Simulation summary

- amorphous InGaZnO$_4$, O atom (bonded to 1 In, 1 Ga and 2 Zn; 2.95 Å from the defect) at an O vacancy (charge +2; the missing O was bonded to 2 In and 1 Zn; nearest metals Zn at 2.1 Å, In at 2.2 Å, In at 2.4 Å, Ga at 3.1 Å and Ga at 3.4 Å): r2SCAN (remark: such values missed their lab check; a learned potential made the glass) C_Q(¹⁷O) 3.48 MHz, EFG asymmetry parameter η 0.46